| crystal | space group | case | method | result |
|---|---|---|---|---|
| Cd2Sn4Se5Te | P3m1, no. 156 | at the lattice parameters of Pb2Sn4Se5Te | LDA | electronic density of states near the Fermi level (within about 0.4 eV) 0.131 states/eV per atom |
| W3Pt | P2/m, no. 10 | - | PBEsol | electronic density of states near the Fermi level (within about 0.4 eV) 0.744 states/eV per atom; maximum zone-centre vibrational frequency of the computational cell 194.6 1/cm |
| Ga7P2N2Sb3 | R3m, no. 160 | - | r2SCAN | electronic density of states near the Fermi level (within about 0.4 eV) 0.104 states/eV per atom |
| BaAg2GeSi | Fmm2, no. 42 | - | r2SCAN | electronic density of states near the Fermi level (within about 0.4 eV) 0.361 states/eV per atom; maximum zone-centre vibrational frequency of the computational cell 291.7 1/cm |
| Mg6Ga3Si2Ge | C2, no. 5 | under biaxial strain of -1.6% in the (001) plane | HSE06 | electronic density of states near the Fermi level (within about 0.4 eV) 0.166 states/eV per atom; energy relative to the unstrained structure 4.656 meV per atom; mean in-plane stress (negative in compression) -2.443 GPa |
| Ni2PtFe | P4/mmm, no. 123 | - | PBEsol+SOC | electronic density of states near the Fermi level (within about 0.4 eV) 0.981 states/eV per atom; largest on-site spin moment 2.996 Bohr magnetons; maximum absolute site-resolved orbital moment m_orb 0.079 Bohr magnetons |
| SnPbGeSi | I212121, no. 24 | - | MS1 | electronic density of states near the Fermi level (within about 0.4 eV) 0.109 states/eV per atom |
| CaInSn4 | C2/m, no. 12 | - | vdW-DF2 | electronic density of states near the Fermi level (within about 0.4 eV) 0.464 states/eV per atom |
| ZrWSn2S8 | C2/m, no. 12 | - | HSE12s+SOC | electronic density of states near the Fermi level (within about 0.4 eV) 0.179 states/eV per atom |
| CsRb3H4Po4 | Imm2, no. 44 | - | r2SCAN | electronic density of states near the Fermi level (within about 0.4 eV) 0.439 states/eV per atom |
| Cd3Sn3Se2Te4 | C2/m, no. 12 | - | LDA | electronic density of states near the Fermi level (within about 0.4 eV) 0.239 states/eV per atom |
| Hf2V4CN5 | P3m1 | on the lattice of Hf2Ti4CN5 | vdW-DF-cx | electronic density of states near the Fermi level (within about 0.4 eV) 0.694 states/eV per atom |